First-principles data

At the at 532 nm, r2SCAN carried to HSE06's gap by Miller's rule level, LiNO3·H2O [P1] (wavelength: 532) shows a phase-matched effective d at 532 nm in the best direction of 1.12 pm/V, a phase-matched d²/n³ at 532 nm of 0.367 pm²/V², a powder's d at 532 nm of 0.85 pm/V and a largest d for like polarisations at 532 nm of 1.61 pm/V.